First-principles data

According to harmonic transition-state theory on rev-vdW-DF2, the loss of one H atom from adsorbed SiH(CH3)3 to the Ru(0001) surface, leaving Si(CH3)3* and H*, at an oxygen precoverage of 9.8 atoms per nm² (lateral cell area: 1.02 nm²) (remark: this method missed its lab check on clean surfaces' barriers; any barrier to entering the layer is left out; may be too fast, as any rise to the separated fragments isn't counted) has a log10 of the reactive sticking probability at 300 °C, assuming no blocking by the layer of 0.0.

According to harmonic transition-state theory on RPBE//rev-vdW-DF2, the reaction Rh(MeCp)(chd)* → Rh(cyclo[CH2CHCHCHCHCH])(MeCp)* + H* on Rh(211) precovered with 7.9 NH per nm² (1.78 nm² cell, chd: 1,3-cyclohexadiene) (remark: the barrier may be too low, as DFT didn't follow the whole path; may be too fast, as any rise to the separated fragments isn't counted) has a log10 of the reactive sticking probability at 300 °C, assuming no blocking by the layer of -47.7.